Computed values

When Mg in place of Ga paired with Hf in place of Ga at the 180° domain wall on (21-30) in wurtzite GaN (an IDB* with a kink every 2½ cells, whose step moves those kinks, charge 0, defect at (0.333, 0.667, 0) and (-0.667, -0.333, 0) of the non-polar parent's cell, one defect per 87 Å² of wall) is calculated with r2SCAN+rVV10, the shortest bond of Mg (at its best place at the wall) is 1.99 Å, the Bader charge of Mg (at its best place at the wall) is 1.70 e, the shortest bond of Hf (at its best place at the wall) is 1.97 Å, the Bader charge of Hf (at its best place at the wall) is 2.33 e, the shortest bond of Mg (in its preferred domain) is 2.00 Å and the Bader charge of Mg (in its preferred domain) is 1.70 e.